## β-PtI2 in P21/c
DFT-r2SCAN results
computed VBM–CBM gap: 1.21 eV

## TaVO5 in Pnma, Zr substituting for Ta, 1 in 4
DFT-PBEsol results
remark: doubtful
computed largest spacing between adjacent energy levels near the Fermi level: 2.041 eV